Computed values

* tetragonal La10S19 [P4_2/n]: r2SCAN meta-GGA frequency of the strongest IR mode 182 cm^-1, IR intensity of the most intense mode 2697 km/mol, total infrared absorption intensity 13526 km/mol, highest polar longitudinal optical phonon frequency 410 cm^-1
* orthorhombic ZrPbS3 [Pnma]: r2SCAN meta-GGA frequency of the strongest IR mode 154 cm^-1, IR intensity of the most intense mode 1517 km/mol, total infrared absorption intensity 3232 km/mol, highest polar longitudinal optical phonon frequency 339 cm^-1
* orthorhombic BaCuSe2O6 [Pmn2_1]: r2SCAN and HSE06 frequency of the strongest IR mode 707 cm^-1, IR intensity of the most intense mode 628 km/mol, total infrared absorption intensity 4351 km/mol, highest polar longitudinal optical phonon frequency 849 cm^-1
* triclinic Rb2UO2Cl4·2H2O [P-1]: r2SCAN meta-GGA frequency of the strongest IR mode 3744 cm^-1, IR intensity of the most intense mode 1278 km/mol, total infrared absorption intensity 5048 km/mol, highest polar longitudinal optical phonon frequency 3755 cm^-1